First-principles data

Cs2PdTeS (space group Imm2) by r2SCAN+rVV10 → field gradient Vzz (Cs) 8.10 ×10²¹ V/m², field gradient's asymmetry (Cs) 0.61, quadrupole coupling size (Cs) 0.672 MHz, highest NQR line (Cs) 0.138 MHz, field gradient Vzz (Te) -35.0 ×10²¹ V/m², field gradient's asymmetry (Te) 0.19